Calculated properties

According to r²SCAN ΔSCF on r²SCAN+rVV10 geometries, a surface Ir atom (bonded to 9 Ir, and to N of the adsorbate; 0.2 Å above the adsorbate-free surface's top heavy atom) beside intact adsorbed N2 on clean Ir(111) surface (0.98 nm⁻² coverage) has an Ir 4f7/2 BE (vs. E_F, one-point calibration to experiment) of 60.94 eV, a ΔE_B(Ir 4f7/2) relative to the substrate line of 0.13 eV, an initial-state part of BE(Ir 4f7/2) − BE(substrate Ir 4f7/2) of -0.05 eV and a final-state relaxation term in BE(Ir 4f7/2) − BE(substrate Ir 4f7/2) of 0.18 eV.